DFT results

## CrCaF4 (space group I4/mcm, #140)
BLYP results
computed maximum bandgap in the neighbourhood of the Fermi energy: 1.755 eV
computed energy separation between the highest filled and lowest empty states: 1.755 eV

## epsilon-elemental iron (10-11) surface, 9.3 Å film
DFT (PBE) results
remark: doubtful
electronic DOS in a window of about ±0.2 eV centered on the Fermi energy: 1.632 states/eV per atom

## GaInSTe (space group C2, #5)
rVV10 results
computed band gap Eg: 0.60 eV

## AlGaInN3 (11-20) surface (space group P3m1, #156), 9.9 Å film
DFT (PBE) results
electron affinity: 4.36 eV

## calcium pernitride (space group I4/mmm, #139), neutral point defect H_i, 24-atom cell
r2SCAN meta-GGA results
electronic DOS in a window of about ±0.4 eV centered on the Fermi energy: 0.437 states/eV per atom

## TiMoN2 (space group P-3m1), (10-10) surface, 7.3 Å film
DFT-LDA results
work function: 4.54 eV

## Mg2Zn3O5 (space group R3m)
r2SCAN+rVV10 results
ΔHf: -2.14 eV/atom

## FeMn (space group Pm-3m, #221)
DFT (PBEsol) results
electronic DOS in a window of about ±0.2 eV centered on the Fermi energy: 1.067 states/eV per atom
average electron speed at the Fermi level: 3.214 10⁵ m/s
spin polarization P close to the Fermi level: 55.03 %
largest atomic spin magnetic moment: 1.549 μ_B